First-principles data

Task: estimate the r²SCAN+rVV10 result for Y₂CBr₂ in R3̄m.
Answer: rms vibrational amplitude of yttrium along a single axis at T = 298 K 0.081 Å, rms vibrational amplitude of carbon along a single axis at T = 298 K 0.089 Å and rms vibrational amplitude of bromine along a single axis at T = 298 K 0.098 Å

Task: estimate the r2SCAN result for SrBiO₂Br in Cmcm (temp. 600 K).
Answer: wavenumber below which modes carry 50% of the heat in a polycrystal with 100 nm grains 55 cm-1 and wavenumber below which modes carry 90% of the heat in a polycrystal with 100 nm grains 380 cm-1

Q: What does r²SCAN + SOC give for holes in MgZnSnF6 in P312?
A: The Seebeck coefficient at 600 K and a carrier concentration of 1e+18 cm⁻³ is 680 μV K⁻¹, the Seebeck coefficient at 600 K and a carrier concentration of 1e+19 cm⁻³ is 482 μV K⁻¹, the Seebeck coefficient at 600 K and a carrier concentration of 1e+20 cm⁻³ is 288 μV K⁻¹ and the Seebeck coefficient at 600 K and a carrier concentration of 1e+21 cm⁻³ is 126 μV K⁻¹.

Task: estimate the r²SCAN + SOC result for holes in SrMgGe2O6 in C2/c (remark: The holes are so heavy that they may hop rather than move in bands, which the calculation assumes).
Answer: Seebeck coefficient at 900 K and a carrier concentration of 1e+18 cm⁻³ 853 μV K⁻¹, Seebeck coefficient at 900 K and a carrier concentration of 1e+19 cm⁻³ 655 μV K⁻¹, Seebeck coefficient at 900 K and a carrier concentration of 1e+20 cm⁻³ 457 μV K⁻¹ and Seebeck coefficient at 900 K and a carrier concentration of 1e+21 cm⁻³ 258 μV K⁻¹

Q: What does r2SCAN give for B2 CaPd?
A: The max. phonon frequency is 237 cm-1, the DOS-weighted average phonon frequency ω_av is 120 cm-1, the Debye temperature from the mean phonon frequency is 231 K, the maximum phonon gap width Δω_max is 19 cm-1, the ZPE is 22.4 meV per atom and the heat capacity per unit mass at constant volume and 298 K is 0.329 J/(g K).

Q: What does r2SCAN give for NbO₂ in C2/m (temp. 600 K)?
A: The median MFP of heat-carrying phonons is 22 nm, the median phonon group velocity (heat-carrying modes) is 3.0 km/s and the thermal-conductivity-weighted median phonon lifetime is 5.2 ps.

Q: What does r2SCAN give for MnAlSi in Pnma (at 600 K)?
A: The median MFP of heat-carrying phonons is 12 nm, the median phonon group velocity (heat-carrying modes) is 4.5 km/s and the thermal-conductivity-weighted median phonon lifetime is 2.6 ps.

Q: What does r2SCAN give for NbNiSi in Pnma?
A: The slope of ω(P) for the highest-energy phonon is 3.3 cm-1/GPa, the Grüneisen constant of the highest-frequency vibration is 1.71, the minimum phonon Gruneisen parameter with a low-frequency cutoff of 50 cm-1 is 1.4 and the B_0 is 221 GPa.

Task: estimate the r²SCAN+rVV10 result for ZnInGaTe₂Se₂ in P1 (remark: without LO-TO splitting).
Answer: ω_max(Γ) 232 cm-1

Q: What does r2SCAN give for ZnBeS2 in R3m?
A: The mean phonon frequency ⟨ω⟩ for Zn atoms is 164 cm-1, the mean phonon frequency ⟨ω⟩ for Be atoms is 446 cm-1 and the mean phonon frequency ⟨ω⟩ for S atoms is 287 cm-1.

Q: What does HSE06 + SOC give for p-type transport in BaCaMgTe₃ in Cmcm?
A: The (S²σ/τ)_max at room temperature subject to abs(S) ≥ 100 μV/K is 4.7 ×10¹⁰ W/(m K² s).

Q: What does r2SCAN give for Sr3ErRhO6 in R-3c (at 600 K)?
A: The cubic anharmonicity of the forces at classical thermal amplitudes as a percentage of the harmonic term is 20, the four-phonon scattering as a percentage of all scattering of heat-carrying phonons is 8 and the tunnelling contribution as a percentage of thermal conductivity is 18.

Q: What does r²SCAN + SOC give for ordered Mg₂Ge₀.₅Si₀.₅ in P4/mmm (remark: The undoped crystal's own electrons and holes change the coefficient by 10 μV/K or more up to 10¹⁹ per cm³ at 600 K and up to 10²⁰ at 900 K, and the second set's often at heavier doping and lower temperature too. Those values hang on the gap, and on giving electrons and holes the same relaxation time. r2SCAN usually makes a gap too narrow. HSE06 gives these bands a gap of 0.39 eV)?
A: The intrinsic carrier density at room temperature is 3.3e+16 per cm³, the intrinsic carrier density at 600 K is 2e+18 per cm³ and the intrinsic carrier density at 900 K is 1.1e+19 per cm³.

Q: What does r2SCAN give for CaGe(SO₄)₃ in R3c?
A: The mean onsite force constant of the calcium atoms is 146 N/m, the mean onsite force constant of the germanium atoms is 387 N/m, the mean onsite force constant of the sulfur atoms is 1260 N/m and the mean onsite force constant of the oxygen atoms is 385 N/m.

Q: What does r2SCAN give for SrZr₄N₆ in Cmcm?
A: The phonon contribution to the Helmholtz free energy (T = 50 K) is 65 meV per atom, the phonon contribution to the Helmholtz free energy (T = 100 K) is 63 meV per atom, the phonon contribution to the Helmholtz free energy (T = 200 K) is 55 meV per atom, the phonon contribution to the Helmholtz free energy (T = 298 K) is 39 meV per atom, the phonon contribution to the Helmholtz free energy (T = 600 K) is -47 meV per atom and the phonon contribution to the Helmholtz free energy (T = 1000 K) is -216 meV per atom.

Q: What does r²SCAN+U give for MgInCrO₄ in P4₁22?
A: The mean phonon frequency ⟨ω⟩ for Mg atoms is 340 cm-1, the mean phonon frequency ⟨ω⟩ for In atoms is 173 cm-1, the mean phonon frequency ⟨ω⟩ for Cr atoms is 324 cm-1 and the mean phonon frequency ⟨ω⟩ for O atoms is 467 cm-1.